Computed values

## Al at the Σ7 (21-30)[0001] symmetric tilt grain boundary in hcp Ru, 1.64 solute atoms per nm²
GGA-PBEsol results
remark: the same calculation in r2SCAN missed its lab check
E_seg at the most stable site (reference: most stable site in bulk Ru, negative = bound): -0.84 eV